{"formula": "initially bare Mo(100), then modified (added F: 2.5 per nm²)", "case": "recoil ejection of MoF from the surface, kick along the outward normal to the group MoF as a whole with ligands that it shared with its neighbours, which has 9 Mo-Mo and 1 F-Mo bonds to the surface and whose Mo lies 1.67 Å below the highest atom, 0.79 nm² cell at 0 K, one trajectory after a recoil of 7.908 eV", "xc": "r2SCAN molecular dynamics", "change in MoF height from 0 to 167.4 fs [angstrom]": 3.52, "change in MoF height from 0 to 216.43 fs [angstrom]": 4.02}